DFT results

r2SCAN run on MnIr3 (space group P-6m2) finished: electronic DOS in a window of about ±0.4 eV centered on the Fermi energy = 0.925 states/eV per atom